First-principles data

At the GGA-PBEsol level, Ni4Y2Si2AsP in No. 38 shows a polycrystalline P-wave velocity of 6.224 km/s, a vt (polycrystal) of 3.463 km/s and a Debye temperature ΘD from the average sound velocity of 470.9 K.
At the PET-OMAD-S (machine-learned potential) level, MnTa in No. 221 shows a polycrystalline P-wave velocity of 5.107 km/s, a vt (polycrystal) of 2.656 km/s and a Debye temperature ΘD from the average sound velocity of 368.9 K.
According to GGA-PBEsol, AlGa3P3N in No. 6 has a polycrystalline P-wave velocity of 6.567 km/s, a vt (polycrystal) of 3.732 km/s and a Debye temperature ΘD from the average sound velocity of 476.4 K.
According to GGA-PBEsol, GaInS2 in No. 31 has a polycrystalline P-wave velocity of 3.776 km/s, a vt (polycrystal) of 2.284 km/s and a Debye temperature ΘD from the average sound velocity of 271.0 K.
According to HSE, InTl7S4 in No. 156 has a polycrystalline P-wave velocity of 1.624 km/s, a vt (polycrystal) of 0.900 km/s and a Debye temperature ΘD from the average sound velocity of 93.93 K.
According to GGA-PBEsol, MnCrTa in No. 74 has a polycrystalline P-wave velocity of 5.489 km/s, a vt (polycrystal) of 2.629 km/s and a Debye temperature ΘD from the average sound velocity of 373.5 K.
At the PET-OMAD-S (machine-learned potential) level, InCu2Zr in No. 225 (at 6 GPa) shows a polycrystalline P-wave velocity of 4.949 km/s, a vt (polycrystal) of 2.480 km/s and a Debye temperature ΘD from the average sound velocity of 334.0 K.
At the GGA-PBEsol level, SrLuCuSe2S in Cmc21 shows a polycrystalline P-wave velocity of 3.669 km/s, a vt (polycrystal) of 1.901 km/s and a Debye temperature ΘD from the average sound velocity of 225.5 K.
According to HSE12s, InGaSb2O8 in P-1 has a polycrystalline P-wave velocity of 7.252 km/s, a vt (polycrystal) of 3.984 km/s and a Debye temperature ΘD from the average sound velocity of 590.0 K.
According to GGA-PBEsol, Ba2SrNiO4 in C2/c has a polycrystalline P-wave velocity of 4.756 km/s, a vt (polycrystal) of 2.551 km/s and a Debye temperature ΘD from the average sound velocity of 330.4 K.
At the GGA-PBEsol level, Nb2ZrC2 in No. 71 shows a polycrystalline P-wave velocity of 7.340 km/s, a vt (polycrystal) of 4.330 km/s and a Debye temperature ΘD from the average sound velocity of 595.0 K.
At the MACE-MPA-0 (machine-learned potential) level, RbKNaP in F-43m shows a polycrystalline P-wave velocity of 3.203 km/s, a vt (polycrystal) of 1.198 km/s and a Debye temperature ΘD from the average sound velocity of 133.0 K.
At the LDA level, SnFeMnNb in No. 216 shows a polycrystalline P-wave velocity of 6.271 km/s, a vt (polycrystal) of 3.381 km/s and a Debye temperature ΘD from the average sound velocity of 470.7 K.
According to r²SCAN, Mg4SrK in No. 216 has a polycrystalline P-wave velocity of 4.599 km/s, a vt (polycrystal) of 2.647 km/s and a Debye temperature ΘD from the average sound velocity of 274.6 K.
At the GGA-PBEsol level, ZnBeTe2 in No. 31 shows a polycrystalline P-wave velocity of 4.179 km/s, a vt (polycrystal) of 2.370 km/s and a Debye temperature ΘD from the average sound velocity of 268.7 K.
At the GGA-PBEsol level, HgZn3SSeTe2 in No. 8 shows a polycrystalline P-wave velocity of 3.733 km/s, a vt (polycrystal) of 1.919 km/s and a Debye temperature ΘD from the average sound velocity of 217.0 K.
According to HSE, LuNbAl4 in F-43m has a polycrystalline P-wave velocity of 6.314 km/s, a vt (polycrystal) of 3.918 km/s and a Debye temperature ΘD from the average sound velocity of 496.9 K.
At the PET-OMat-S (machine-learned potential) level, TiWMoIr in F-43m shows a polycrystalline P-wave velocity of 5.200 km/s, a vt (polycrystal) of 2.679 km/s and a Debye temperature ΘD from the average sound velocity of 358.6 K.
According to PET-OMat-S+D3(BJ) (machine-learned potential), ZnLiAs in No. 216 (on the lattice of LiZnP) has a polycrystalline P-wave velocity of 5.877 km/s, a vt (polycrystal) of 3.365 km/s and a Debye temperature ΘD from the average sound velocity of 451.9 K.
According to MACE-MPA-0 (machine-learned potential), SrLaAgSn in F-43m has a polycrystalline P-wave velocity of 3.389 km/s, a vt (polycrystal) of 1.844 km/s and a Debye temperature ΘD from the average sound velocity of 197.4 K.
According to GGA-PBEsol, GaAl4Sb4As in No. 44 has a polycrystalline P-wave velocity of 4.693 km/s, a vt (polycrystal) of 2.644 km/s and a Debye temperature ΘD from the average sound velocity of 289.4 K.
According to PET-OMAD-S (machine-learned potential), RhLaLiSb in No. 216 has a polycrystalline P-wave velocity of 3.981 km/s, a vt (polycrystal) of 1.864 km/s and a Debye temperature ΘD from the average sound velocity of 231.8 K.
At the PET-OMAD-S (machine-learned potential) level, Tl2SCl6 in No. 225 shows a polycrystalline P-wave velocity of 2.560 km/s, a vt (polycrystal) of 1.379 km/s and a Debye temperature ΘD from the average sound velocity of 157.4 K.
According to r²SCAN, Al2ZrB6 in No. 166 has a polycrystalline P-wave velocity of 9.432 km/s, a vt (polycrystal) of 5.523 km/s and a Debye temperature ΘD from the average sound velocity of 867.3 K.